Computed values

monoclinic ZrO2 (P21/c), Mg on Zr's site next to Si on Zr's site, in its lowest form at each charge by DD-r2SCAN (remark: not checked against measurements) => lowest eigenvalue of the elastic dipole tensor in charge state -2, with the Fermi level at the VBM (positive for lattice expansion) -10.2 eV, second-largest principal value of the elastic dipole tensor Pij at q = -2 with the Fermi level at the valence band edge (positive sign for expansion) 4.2 eV, largest principal value of the elastic dipole tensor in charge state -2 with the Fermi level at the VBM (positive for lattice expansion) 9.0 eV
ZnO, complex formed by an Ag-on-Zn substitution and a Si-on-Zn substitution, lowest-energy configuration for each charge state by r²SCAN (remark: not checked against measurements) => lowest eigenvalue of the elastic dipole tensor in charge state +1, with the Fermi level at the VBM (positive for lattice expansion) 4.3 eV, second-largest principal value of the elastic dipole tensor Pij at q = +1 with the Fermi level at the valence band edge (positive sign for expansion) 4.7 eV, largest principal value of the elastic dipole tensor in charge state +1 with the Fermi level at the VBM (positive for lattice expansion) 7.3 eV